Simulation summary

At the DFT-HSE06 level, copper(I) bromide-IV shows a theoretical band gap of 2.54 eV. When CuBr (F-43m) is measured, the band gap is 3.08 eV.